Within DFT (r2SCAN), NiTi$_2$Te$_4$ (space group C2/m, No. 12) is found to have a net magnetization of 0.00 μ_B/atom.